crystal  space group  case  theory  remark  energy of substitution [eV]
orthorhombic molybdenum diphosphide  Cmc21  yttrium on the molybdenum site, on 1 of 12 sublattice sites  PET-OMat-S (machine-learned potential)  -  0.53
triclinic Al4In2As3Sb3  P1  sulfur on the arsenic site (next to 3 Al and 1 In), on 1 of 6 sublattice sites  DFT-LDA  doubtful: it includes the strain energy of another functional's geometry  0.00
orthorhombic NiCoCuO4  Imma  chlorine on the oxygen site (next to 1 Co, 1 Cu and 2 Ni), on 1 of 16 sublattice sites  DFT-LDA  doubtful: it includes the strain energy of another functional's geometry  2.64
D022 VAl3  I4/mmm  Ir substituting for V, 1 in 9  PET-MAD-S 1.6 (machine-learned potential)  -  -0.13
monoclinic InKGe2O6  C2/c  chlorine on the oxygen site (site 2 of 3), on 1 of 24 sublattice sites  DFT-LDA  doubtful: it includes the strain energy of another functional's geometry  3.02
Lu2Si2O7  C2/m  S substituting for O (site 3 of 3), 1 in 28  DFT (PBEsol)  doubtful: the cell isn't fully relaxed  4.04
Bi2Te3-type diindium tritelluride  -  phosphorus on the indium site, on 1 of 14 sublattice sites  DFT (PBEsol)  doubtful: it includes the strain energy of another functional's geometry  1.45
tetragonal Cu5AuPt2  I4/mmm  cobalt on the copper site (next to 8 Cu and 4 Pt), on 1 of 20 sublattice sites  r2SCAN meta-GGA  doubtful  0.45
tetragonal In2YBa  P4/mmm  strontium on the barium site, on 1 of 8 sublattice sites  DFT (PBEsol)  -  0.06
pilsenite (Bi4Te3)  -  germanium on the bismuth site (6-fold site), on 1 of 16 sublattice sites  DFT-LDA  doubtful: it includes the strain energy of another functional's geometry  0.37
tetragonal Ag6GeSO8  I41/amd  magnesium on the silver site (4-fold site), on 1 of 12 sublattice sites  mBEEF  doubtful: it includes the strain energy of another functional's geometry  -4.03
tetragonal ordered Cd0.25Hg0.75Te  P-4m2  aluminum on the mercury site (site 2 of 2), on 1 of 12 sublattice sites  HSE06 hybrid DFT  -  0.11
tetragonal Al2CuLiSe4  I-42m  germanium on the aluminum site, on 1 of 8 sublattice sites  HSE06 hybrid DFT  doubtful: it includes the strain energy of another functional's geometry  2.68
In3GaAs4  Amm2  Ge substituting for As (site 4 of 5), 1 in 16  DFT-LDA  doubtful: it includes the strain energy of another functional's geometry  1.10
monoclinic W3Ta2S5Se5  Cm  phosphorus on the selenium site (site 1 of 5), on 1 of 15 sublattice sites  optB86b-vdW  doubtful: it includes the strain energy of another functional's geometry  1.20
monoclinic ordered Mg0.75Zn0.25Pt  C2/m  indium on the zinc site, on 1 of 4 sublattice sites  DFT (PBEsol)  -  0.12
orthorhombic ordered NbAs0.375P0.625  Amm2  silicon on the phosphorus site (site 4 of 4), on 1 of 10 sublattice sites  HSE06 hybrid DFT  doubtful: it includes the strain energy of another functional's geometry  1.68
tetragonal ordered HgS0.5Te0.5  P-4m2  chlorine on the tellurium site, on 1 of 8 sublattice sites  HSE06 hybrid DFT  doubtful: it includes the strain energy of another functional's geometry  -0.13
cubic Au12Ge  Im-3  palladium on the gold site, on 1 of 24 sublattice sites  PET-OMat-S (machine-learned potential)  -  -0.39
1T-hafnium disulphide  -  gallium on the hafnium site, on 1 of 9 sublattice sites  MACE-MPA-0+D3(BJ) (machine-learned potential)  -  4.06
tetragonal InZn2LaMg  I-4m2  lead on the indium site, on 1 of 5 sublattice sites  BEEF-vdW  -  0.16
tetragonal dizinc titanate  P4322  tantalum on the titanium site, on 1 of 4 sublattice sites  MACE-MPA-0 (machine-learned potential)  -  0.74
Ag5In  R3m  Zn substituting for In, 1 in 4  r2SCAN+rVV10+SOC  doubtful: it includes the strain energy of another functional's geometry  -0.21
rhombohedral GaZn3Nb2  R-3m  hafnium on the niobium site, on 1 of 8 sublattice sites  PET-OMat-S (machine-learned potential)  -  -0.26